Ba2TiO4 (space group Fddd); DFT-r2SCAN; ΔE$_{f}$: -3.26 eV/atom; vs experiment: Ba2TiO4 (P21/c): formation enthalpy -2243 kJ/mol, or -3.3211 eV/atom (298 K)
Na$_{5}$TlSe$_{4}$ (space group C2, No. 5); DFT-r2SCAN; ΔE$_{f}$: -1.02 eV/atom
KVWF$_{6}$ (space group Cm, No. 8); r2SCAN+U; ΔE$_{f}$: -2.81 eV/atom
K$_{2}$SrTiO$_{4}$ (space group I$\bar{4}$, No. 82); r2SCANh; ΔE$_{f}$: -2.68 eV/atom